According to BEEF-vdW, Cs$_2$PbCl$_2$Br$_2$ (space group No. 139) has a volume of 44.1 A^3/atom. At the DFT (PBEsol) level, Ru4CoIr7 (space group C2) shows a volume of 13.5 A^3/atom. At the PET-OMat-S (machine-learned potential) level, TiCrCo10 (space group P1) shows a volume of 11.1 A^3/atom. At the SevenNet-l3i5 (machine-learned potential) level, CuSnSbSe$_3$ (space group No. 11) shows a volume of 25.8 A^3/atom. At the r2SCAN meta-GGA level, ordered Ti$_{0.75}$Hf$_{0.25}$ (space group No. 63) shows a volume of 18.6 A^3/atom. At the SevenNet-0 (machine-learned potential) level, InAl$_3$PSb$_3$ (space group No. 6) shows a volume of 29.0 A^3/atom. According to PET-OMat-S (machine-learned potential), ScNi$_2$Cu$_4$ (space group No. 139) has a volume of 12.9 A^3/atom. According to r2SCAN meta-GGA, Li$_3$Bi (lithium bismuthide) (space group No. 63) has a volume of 20.9 A^3/atom.